First-principles data

When orthorhombic Ga2Al2PBi3 (Amm2, No. 38) is calculated with PET-OMat-S (machine-learned potential), the cell volume per atom is 30 Å³/atom.
When Ga2SSe2 (Imm2) is calculated with DFT-PBEsol, the cell volume per atom is 23 Å³/atom.
We ran PET-OMat-S (machine-learned potential) on trigonal Al2PSb (P3m1, No. 156) ([11-20] axis strained uniaxially by -1.5%) and found that its cell volume per atom is 25 Å³/atom.
When cubic In2MnHgF6 (Fm-3m, No. 225) is calculated with MACE-MPA-0 (machine-learned potential), the cell volume per atom is 18 Å³/atom.